{"formula": "gaseous Pt(CO)3(NMe3)", "case": "name: tricarbonyl(trimethylamine)platinum", "xc": "ωB97M-V//ωB97X-D3(BJ)", "ΔE for cation relaxation from the neutral equilibrium structure [eV]": -0.85}